one Fe atom on free-standing graphene with a single C vacancy whose 3 rim atoms are replaced by N, where it lands
functional: r2SCAN+rVV10
Bader charge of Fe: 1.11 e
shortest Fe-N distance: 1.86 Å